Calculated properties

Pb2MnTeO6 in Fm-3m; HSE12 (remark: not the ground state); mean electron mass: 0.33 electron masses
TaPt2 in #71, +1.2% shear, axes [100] and [010]; r2SCAN (remark: without LO-TO splitting); top optical phonon: 172 cm⁻¹
Hf3Si5 in #189; MACE-MPA-0 (machine-learned potential); energy of formation: -0.48 eV per atom
MgCu2Sn in #123; PET-OMAD-S (machine-learned potential); bulk modulus: 82 GPa
CaSnSeTe in #25, with the lattice vectors of SrSnSeTe; HSE06; mean distance to the nearest neighbour: 3.018 Å; mean distance from the Ca site to its 6 nearest neighbours: 3.232 Å
Ag2HgGeS2TeSe in #1; r2SCAN; theoretical band gap: 0.21 eV
ordered In0.25Ga0.75P in #38; PBEsol (remark: without LO-TO splitting); top optical phonon: 363 cm⁻¹
IrPd2Al4 in #65; HSE06 (remark: doubtful: it includes the strain energy of another functional's geometry); energy of formation: -0.96 eV per atom
YTlSe2 in #194; PBEsol; static permittivity: 21.9
PbMg2ZnSeTe3 in #38; LAK; theoretical band gap: 0.39 eV
CaInGeH in P3m1; r2SCAN; hole mass (harmonic mean over directions): 0.642 m_e
MoPt4 in #87, -1% (001) biaxial strain; HSE06; density of states within about 0.2 eV of the Fermi level: 0.659 states/eV per atom; energy relative to the unstrained cell: 3.951 meV/atom; mean in-plane stress, positive in tension: -4.128 GPa
ZrRhNiGa in #216; HSE06 (remark: without LO-TO splitting); top optical phonon: 212 cm⁻¹
RuAuZn2 in Fm-3m; HSE06; density of states within about 0.2 eV of the Fermi level: 0.308 states/eV per atom; mean Fermi velocity: 7.164 10⁵ m/s; shear modulus (Hill average): 73.51 GPa; Young's modulus (Hill average): 192.7 GPa; elastic constant C11: 231.0 GPa; elastic constant C12: 139.1 GPa
Ga2NAs in R3m; SCAN; density of states within about 0.2 eV of the Fermi level: 0.114 states/eV per atom
ordered Sr1.5Ca0.5AuSb in #115; SOGGA; longitudinal speed of sound in a polycrystal: 3.411 km/s; transverse speed of sound in a polycrystal: 1.954 km/s; elastic Debye temperature: 212.8 K
Ce2FeCo3P4 in #21; PBEsol; density of states within about 0.4 eV of the Fermi level: 1.367 states/eV per atom; spin polarisation near the Fermi level: 3.78 %; shear modulus (Hill average): 83.98 GPa; Young's modulus (Hill average): 207.5 GPa; highest zone-centre vibration of the computed cell: 378.1 cm⁻¹; largest spin moment on one atom: 0.651 μB
CaMg2H6 in #123, with the lattice vectors of SrMg2H6; r2SCAN (remark: without LO-TO splitting); top optical phonon: 1575 cm⁻¹
In2B4As3N3 in #156; mBEEF; density of states within about 0.4 eV of the Fermi level: 0.143 states/eV per atom
Ni3InSi2 in #191; r2SCAN; resistivity times mean free path, ρλ (along c): 8.634 10⁻¹⁶ Ω m²
B3 MgTe; SOGGA11; static permittivity: 7.1 [lab value: MgTe (β, wurtzite, P63mc): static permittivity 6.1]
Cs3RbAg2Bi2 in Pm; r2SCAN; volume: 43.4 Å³ per atom
BaMg3SnN4 in #8; PBEsol (remark: without LO-TO splitting); top optical phonon: 673 cm⁻¹
Hf4PdPt3Ge4 in #215; DD-r2SCANH; theoretical smallest direct gap: 1.245 eV
CsRbPb2STe2 in #8; LDA; theoretical band gap: 0.86 eV
ordered Cs0.5Rb0.5MgBi in #99; HISS+SOC; mean electron mass: 0.08 electron masses
NbW4RuC6 in #187; PBEsol; energy of formation: -0.09 eV per atom
Zr4Ag4Al3Ga in Imm2; HSE06; density of states within about 0.4 eV of the Fermi level: 0.497 states/eV per atom
GdNiAs in #194, with the lattice vectors of LaNiAs; HSE06; density of states within about 0.2 eV of the Fermi level: 0.280 states/eV per atom; spin polarisation near the Fermi level: 67.35 %; largest spin moment on one atom: 7.126 μB
TaTi3Mo4 in #47; r2SCAN; lowest optical phonon at the zone centre (negative if imaginary): 73.37 cm⁻¹
Sr3CoO6 in C2/m, on the lattice of Ba3CoO6; r2SCAN+rVV10; density of states within about 0.2 eV of the Fermi level: 0.490 states/eV per atom; spin polarisation near the Fermi level: -99.77 %; largest spin moment on one atom: 1.720 μB
ordered Mg0.25Zn0.75Se0.5Te0.5 in #156, -3.6% biaxial strain in (0001), no Poisson relaxation; r2SCAN+D3(BJ); energy relative to the unstrained cell: 28.15 meV/atom; mean in-plane stress, positive in tension: -5.161 GPa